First-principles data

Crystal & Symmetry & Functional & Result \\
\hline
CuFrLa$_2$S$_4$ & Cmcm & r2SCAN+rVV10 & principal EFG component V$_{zz}$ at the Cu site -2.26 ×10²¹ V/m²; Cu quadrupolar asymmetry parameter η$_Q$ 0.09; magnitude of e²qQ/h at the Cu site 12.0 MHz; Cu NQR frequency ν$_{NQR}$ (highest line) 6.03 MHz \\
F$_6$NiPuTl & P-31c & r2SCAN+U shifted to the HSE06 gap & n(0) 1.55; optical dielectric constant 2.39; index of refraction n for 589 nm light 1.56; Δn (long-wavelength limit) 0.028; birefringence Δn at 589 nm 0.029; Abbe number 57 \\
BaMg$_5$ & P6/mmm & r²SCAN & second-order elastic constant C$_{11}$ 49.7 GPa; second-order elastic constant C$_{12}$ 19.5 GPa; second-order elastic constant C$_{13}$ 13.6 GPa; second-order elastic constant C$_{33}$ 70.2 GPa; second-order elastic constant C$_{44}$ 23.3 GPa \\
MnO$_6$Se$_2$Sr & P2$_1$/c & HSE06 & calculated smallest valence-to-conduction band separation at the same k-point 4.89 eV \\